DFT results

Q: What does r2SCAN+rVV10 give for the etch step (*N)Si(OH)3 + H2O(g) → *NH + Si(OH)4(g) (H2O breaking the last Si-N back bond; once the site has reacted with 2 H2O; the site also has a dative bond to *NH2) on β-Si3N4(10-10) slab capped with 4.5 NH2/nm² and 4.5 NH/nm² (1.32 nm² cell)?
A: The new N-H bond length in the product is 1.02 Å.